Calculations on tetragonal Ca4Bi2O in I4/mmm with DFT (PBEsol) yield a G_Hill of 31.47 GPa, a Hill-averaged Young's modulus of 77.82 GPa, a C11 of 100.2 GPa, a C12 of 25.36 GPa and a C13 of 26.53 GPa.
With PET-OMAD-S (machine-learned potential), we obtain for orthorhombic ordered Zr0.125Ti0.875Si in Pmmm a G_Hill of 47.51 GPa, a Hill-averaged Young's modulus of 127.0 GPa, a Voigt-Reuss-Hill Poisson ratio ν_VRH of 0.337, a longitudinal sound speed in the polycrystalline material of 6.450 km s⁻¹, a S-wave velocity of the polycrystalline material of 3.197 km s⁻¹ and a Debye temperature derived from elastic moduli of 437.7 K.
With SevenNet-l3i5 (machine-learned potential), we obtain for rhombohedral ordered Na0.6K0.4F in R-3m a G_Hill of 21.19 GPa, a Hill-averaged Young's modulus of 52.83 GPa, a C11 of 58.82 GPa, a C12 of 21.26 GPa, a C13 of 21.95 GPa and a C33 of 65.28 GPa.
Calculations on monoclinic GeHf2O6 in C2 with MACE-MPA-0+D3(BJ) (machine-learned potential) yield a G_Hill of 10.11 GPa, a Hill-averaged Young's modulus of 24.78 GPa, a Voigt-Reuss-Hill Poisson ratio ν_VRH of 0.226, a longitudinal sound speed in the polycrystalline material of 2.384 km s⁻¹, a S-wave velocity of the polycrystalline material of 1.419 km s⁻¹ and a Debye temperature derived from elastic moduli of 174.3 K.